DFT results

PtLaI (space group No. 164), under biaxial strain of +2.25% in the (0001) plane | rVV10 (remark: without LO-TO splitting) | highest-frequency Γ mode without LO–TO splitting: 156 cm^-1
Zr4B2SnGe (space group No. 187) | PBEsol (remark: without LO-TO splitting) | highest-frequency Γ mode without LO–TO splitting: 562 cm^-1
Ga2AlAs3 (space group C2221) | r2SCAN (remark: without LO-TO splitting) | highest-frequency Γ mode without LO–TO splitting: 368 cm^-1
sphalerite-type cadmium selenide, under biaxial strain of -3% in the (110) plane | PET-OMat-S (machine-learned potential) (remark: without LO-TO splitting) | highest-frequency Γ mode without LO–TO splitting: 166 cm^-1; vs lab value: unstrained CdSe (zincblende, F-43m): zone-centre TO phonon 169 cm⁻¹ (300 K)